DFT results

Q: What does r²SCAN+SOC give for Se-site Cl (Cl_Se) in a sheet of PtSSe (1 in 12)?
A: The theoretical widest gap near the Fermi level is 1.337 eV.